DFT results

| crystal | symmetry | case | functional | remark | isotropic hyperfine coupling constant of ¹⁷⁷Hf [MHz] | ¹⁷⁷Hf anisotropic hyperfine parameter b (A∥ = a + 2b) [MHz] |
|---|---|---|---|---|---|---|
| HfO2 | Pca21, no. 29 | F_O–Ti_Hf pair, charge -1, spin 1, on the O site with 3 Hf at a mean 2.10 Å, about C1 symmetry, nucleus: Hf with 7 O at 2.06 to 2.23 Å, 3.32 Å from the atom with the most spin | PBEsol on HSE06 geometries | hardly checked against measurements for such a metal; the electron may be partly the host's own; the isotropic part lacks core polarization | 4.17 | -0.34 |